1. GaW₂C (#160), -1.2% (0001) biaxial strain: DFT-PBEsol lowest q = 0 optical phonon frequency ν_opt (minus sign if imaginary) 91.48 cm^-1
2. Sr2Ni3 (Immm): DFT-PBEsol ρ_calc 5.992 g/cc, average nearest-neighbour interatomic distance 2.660 Å, unit-cell edge length a 4.202 Å, length of lattice vector b 5.050 Å, c-axis lattice parameter 9.175 Å, average Ni-site bond length (first coordination sphere) 2.754 Å
3. NbHfCN (#109): hybrid DFT (HSE06) enthalpy of formation -1.19 eV atom⁻¹
4. ordered In₂Se₂.₅S₀.₅ (#8), +2.4% axial strain in the [010] direction: r2SCAN+D3(BJ) (remark: without LO-TO splitting) highest phonon wavenumber at q = 0 (without LO–TO splitting) 289 cm^-1
5. Al₂CdO₄ (#111): DFT-PBEsol enthalpy of formation -2.40 eV atom⁻¹; vs expt.: Al2CdO4 (phase not stated): formation enthalpy = -2.8413 eV/atom (298 K)
6. K₃Cs₂ClI₄ (#71): DFT-PBEsol average electron effective mass 0.35 m₀
7. CdMgSrAs₂O₈ (#146): r2SCAN+D3(BJ) average volume per atom 12.4 Å³/atom
8. W3Ru (Immm): DFT (r2SCAN) ρ_calc 17.56 g/cc, average nearest-neighbour interatomic distance 2.669 Å, unit-cell edge length a 3.128 Å, length of lattice vector b 4.464 Å, c-axis lattice parameter 8.838 Å, Ru-site bond length averaged over the 14 nearest neighbours 2.899 Å